DFT results

Task: estimate the MEAM (force field) result for Co1 Mn1 Ni2 (#139) (remark: without LO-TO splitting).
Answer: highest optical phonon frequency at Γ 292 cm^-1

Q: What does PET-OMAD-S (machine-learned potential) give for Ag2 Au1 Sb4 (#12) (remark: without LO-TO splitting)?
A: The highest optical phonon frequency at Γ is 137 cm^-1.

Task: estimate the r2SCAN result for GeSi7 (P-4m2) (remark: without LO-TO splitting).
Answer: highest optical phonon frequency at Γ 509 cm^-1

Q: What does SevenNet-0+D3(BJ) (machine-learned potential) give for Hf4 S5 Se5 Sn1 (#156) (remark: without LO-TO splitting)?
A: The highest optical phonon frequency at Γ is 329 cm^-1.